Calculated properties

r²SCAN+rVV10 gives WC (10$\bar{1}$0) on CdZnTe$_{2}$ (001) [zincblende (100)] a closest atomic contact across the interface of 2.15 angstrom and an interfacial dipole energy of 0.90 eV.
r²SCAN+rVV10 predicts that Pd (111) on BaTiF$_{6}$ (11$\bar{2}$0) has a closest atomic contact across the interface of 2.40 angstrom and an interfacial dipole energy of 0.36 eV.
r²SCAN+rVV10 gives Al (111) on YOF (0001) a closest atomic contact across the interface of 1.92 angstrom and an interfacial dipole energy of 0.87 eV.
r²SCAN+rVV10 predicts that A15 W (110) on ScAlO$_{3}$ (100) has a closest atomic contact across the interface of 1.95 angstrom and an interfacial dipole energy of 1.27 eV.
r²SCAN+rVV10 gives CuAl (10$\bar{1}$) on AlF$_{3}$ (0001) a closest atomic contact across the interface of 1.79 angstrom and an interfacial dipole energy of -2.54 eV.
r²SCAN+rVV10 gives Pt$_{3}$Te$_{4}$ (0001) on PtS (101) a closest atomic contact across the interface of 2.60 angstrom and an interfacial dipole energy of -0.51 eV.
r²SCAN+rVV10 predicts that Ca$_{2}$AsI (10$\bar{1}$1) on CaAl$_{4}$O$_{7}$ (11$\bar{1}$) has a closest atomic contact across the interface of 2.26 angstrom.
r²SCAN+rVV10 gives P63/mmc Ti2GaC(0001) on P-43m Cu3NbSe4(110) a closest atomic contact across the interface of 2.46 angstrom and an interfacial dipole energy of -0.47 eV.
r²SCAN+rVV10 predicts that NbRh$_{3}$ (111) on hexagonal MoTe$_{2}$ (0001) has a closest atomic contact across the interface of 2.58 angstrom and an interfacial dipole energy of 0.74 eV.
r²SCAN+rVV10 predicts that ZrRu (110) on ZrOS (110) has a closest atomic contact across the interface of 2.32 angstrom and an interfacial dipole energy of 0.16 eV.
r²SCAN+rVV10 gives cubic HfO$_{2}$ (111) on SiC$_{2}$N$_{4}$ (111) a closest atomic contact across the interface of 1.63 angstrom.
r²SCAN+rVV10 gives Nb$_{3}$Sn (110) on rhombohedral LaAlO$_{3}$ (11$\bar{2}$0) a closest atomic contact across the interface of 2.02 angstrom and an interfacial dipole energy of 0.39 eV.
r²SCAN+rVV10 gives Pm-3m TbMg(110) on I-42m Ag2BaGeS4(110) a closest atomic contact across the interface of 2.37 angstrom and an interfacial dipole energy of 0.19 eV.
r²SCAN+rVV10 gives Nb$_{4}$O$_{5}$ (100) on Si$_{2}$N$_{2}$O (110) a closest atomic contact across the interface of 1.63 angstrom and an interfacial dipole energy of -0.31 eV.
r²SCAN+rVV10 gives WC (10$\bar{1}$1) on Mg$_{2}$Ge (111) a closest atomic contact across the interface of 2.22 angstrom and an interfacial dipole energy of 1.40 eV.
r²SCAN+rVV10 gives CaMg$_{2}$Bi$_{2}$ (0001) on SiC$_{2}$N$_{4}$ (111) a closest atomic contact across the interface of 2.12 angstrom.
r²SCAN+rVV10 predicts that Zr$_{5}$Al$_{3}$C (10$\bar{1}$1) on SiC (110) (F$\bar{4}$3m) has a closest atomic contact across the interface of 1.89 angstrom and an interfacial dipole energy of -1.56 eV.
r²SCAN+rVV10 gives ScAl$_{3}$ (100) on rhombohedral GeTe (11$\bar{2}$0) a closest atomic contact across the interface of 2.56 angstrom and an interfacial dipole energy of -0.65 eV.
r²SCAN+rVV10 predicts that P63/mmc Pm(0001) on P63/mmc InSe(0001) has a closest atomic contact across the interface of 2.74 angstrom and an interfacial dipole energy of -1.68 eV.
r²SCAN+rVV10 gives Fm-3m Co2MnSi(211) on P21/c La2SiO5(10-1) a closest atomic contact across the interface of 1.82 angstrom and an interfacial dipole energy of 1.35 eV.
r²SCAN+rVV10 predicts that Zr$_{3}$O (0001) on MgO (100) has a closest atomic contact across the interface of 2.30 angstrom and an interfacial dipole energy of 2.63 eV.
r²SCAN+rVV10 predicts that TiSi (210) on SnTe (100) has a closest atomic contact across the interface of 2.71 angstrom and an interfacial dipole energy of 0.29 eV.
r²SCAN+rVV10 predicts that Nb$_{2}$AlC (0001) on BaWO$_{4}$ (101) has a closest atomic contact across the interface of 2.05 angstrom and an interfacial dipole energy of 3.32 eV.
r²SCAN+rVV10 predicts that TiAl (101) on Si$_{2}$N$_{2}$O (100) has a closest atomic contact across the interface of 1.87 angstrom.